formula & space group & system & theory & remark & result \\
\hline
Ge3Si3N8 & P3 & Ga substituting for Ge (site 1 of 2), 1 in 6 & PBEsol & - & substitutional energy 1.25 eV \\
strontium hafnate (SrHfO$_3$) & Cmcm, No. 63 & substitutional Re impurity at the Sr site (8-fold site), 1 in every 8 substituted & PBEsol & doubtful: the cell's symmetry or starting geometry may have kept it from a lower structure & average distance from the dopant site to its 8 nearest neighbors 2.670 Å; ΔV/V (per-atom volumes) -1.794 % \\
Hf$_2$N$_3$Sc & P$\bar{3}$m1, No. 164 & (10$\bar{1}$0) facet, 5.5 Å thick film & PBEsol & - & E$_{vac}$ − E$_F$ 4.19 eV \\
CaCoSb$_2$ & P4/nmm, No. 129 & (101) facet, 7.8 Å thick film & PET-OMat-S (machine-learned potential) & - & γ$_{surf}$ 0.48 J/m² \\
Ga$_2$InTe$_3$ & - & neutral Te monovacancy (site 6 of 6) in a sheet, 36-atom host supercell & HSE03 & - & E$_{vac}$ − E$_{VBM}$ 5.38 eV \\
Br$_2$Li$_4$O & I4/mmm, No. 139 & (100) facet, 9.7 Å thick film & HSE12s & - & electron affinity χ 1.58 eV \\
Al$_2$As$_3$Ga$_2$P & Pmm2, No. 25 & substitutional Te impurity at the As site (site 1 of 2), 1 in every 12 substituted & PBEsol & - & calculated widest gap in the density of states around E$_F$ 1.000 eV; calculated energy separation between the highest filled and lowest empty states 0.000 eV \\
Al$_2$AsHf$_4$Ni$_4$Sb & I$\bar{4}$, No. 82 & - & PET-OMat-S (machine-learned potential) & - & E$_{form}$ -0.66 eV atom⁻¹ \\
CoGaMn$_2$ & F$\bar{4}$3m, No. 216 & substitutional vanadium impurity at the Co site, 1 in every 8 substituted & MACE-MPA-0 (machine-learned potential) & - & substitutional energy 0.19 eV \\
Au$_2$BaSe$_4$V & I222, No. 23 & - & r2SCAN & - & average DOS within approximately ±0.2 eV of the Fermi level 0.140 states/eV per atom; spin polarisation near the Fermi level 87.49 %; max. atomic spin moment m$_s$ 1.190 Bohr magnetons \\
Mg2CdTe3 & Cc & (010) surface, 6.8 Å film & HSE06 & - & γ$_{surf}$ 0.32 J/m² \\
Pb$_3$S$_5$Zn$_2$ & Cm, No. 8 & - & PBEsol & - & unit-cell parameter a 6.867 Å; b lattice parameter 3.965 Å; c 17.59 Å \\